Calculated properties

formula & symmetry & method & remark & magnetization M [μB per atom] \\
\hline
Bi$_{3}$Sr$_{5}$O$_{12}$ & P$\bar{1}$, no. 2 & r2SCAN meta-GGA & - & 0.00 \\
Sc6Mg2C & Fm-3m & r2SCAN+rVV10 & - & 0.06 \\
Ti$_{63}$Sc & Fmm2, no. 42 & r2SCAN meta-GGA & - & 0.00 \\
Cd$_{3}$AuSr$_{4}$ & Pmm2, no. 25 & r2SCAN meta-GGA & - & 0.00 \\
ordered Ag$_{2}$ZnGe$_{0.125}$Si$_{0.875}$Se$_{4}$ & I$\bar{4}$, no. 82 & r2SCANh & - & 0.00 \\
ordered Mg$_{0.8}$Zn$_{0.2}$Se & R3m, no. 160 & r2SCAN meta-GGA & - & 0.00 \\
GaCdBO$_{4}$ & Pnma, no. 62 & HSE06 hybrid DFT & - & 0.00 \\
UCdF$_{6}$ & Fm$\bar{3}$m, no. 225 & r2SCAN+rVV10 & the magnetic order is undecided & 0.25 \\
ordered Al$_{2}$SiTe$_{0.9375}$S$_{0.0625}$ & P$\bar{4}$, no. 81 & HSEsol & - & 0.00 \\
Pd20Te7 & R-3 & r2SCAN meta-GGA & - & 0.00 \\
Sc3ZrN4 & Pm-3m & r2SCAN meta-GGA & - & 0.00 \\
Nb$_{24}$ErLa$_{7}$O$_{72}$ & P1, no. 1 & r2SCAN meta-GGA & 4f moments left out & 0.00 \\
VNbC$_{2}$ & R$\bar{3}$m, no. 166 & r2SCAN meta-GGA & the magnetic order is undecided & 0.00 \\
InGeSe & R-3m & HSE06+D3 & - & 0.00 \\
CaFeSi2O6 & C2/c & r2SCAN+U & - & 0.00 \\
Cr$_{4}$V$_{11}$ & P4$_{2}$/mnm, no. 136 & r2SCAN meta-GGA & - & 0.00 \\
Er$_{6}$DyS$_{8}$ & Fm$\bar{3}$m, no. 225 & r2SCAN meta-GGA & 4f moments left out & 0.00 \\
ThAl4Si2 & Cmmm & r2SCAN+rVV10 & - & 0.00 \\
Ti$_{2}$BaAs$_{2}$O & P4/mmm, no. 123 & DFT-LDA & - & 0.00 \\
Mg$_{3}$CuO$_{4}$ & I4/mcm, no. 140 & r2SCAN meta-GGA & - & 0.00 \\
Ti3GaAl2 & P-3m1 & r2SCAN meta-GGA & - & 0.12 \\
CuSc$_{2}$Si$_{2}$ & C2/m, no. 12 & r2SCAN meta-GGA & the magnetic order is undecided & 0.08 \\
Cu$_{9}$SrSi$_{2}$ & I4$_{1}$/amd, no. 141 & r2SCAN meta-GGA & - & 0.00 \\
LiHf3As4 & P2/c & r2SCAN meta-GGA & - & 0.00 \\
Au$_{6}$Cs$_{5}$ & Cmmm, no. 65 & r2SCAN meta-GGA & - & 0.00 \\
AlSc & Cmcm, no. 63 & r2SCAN meta-GGA & the magnetic order is undecided & 0.21 \\
Y$_{4}$N$_{2}$Te$_{2}$S & C2/m, no. 12 & r2SCAN meta-GGA & - & 0.00 \\
perovskite MoCaO$_{3}$ & - & r2SCAN+U+rVV10 & - & 0.00 \\
Ga$_{9}$Co$_{2}$Sc$_{3}$ & Immm, no. 71 & r2SCAN meta-GGA & - & 0.00 \\
CuAu-I-type GaSb$_{0.5}$As$_{0.5}$ & - & HSE06+D3 & - & 0.00 \\
GaY & Cmcm, no. 63 & DFT (PBEsol) & - & 0.00 \\
zinc-blende BeO & - & HSE06 hybrid DFT & - & 0.00 \\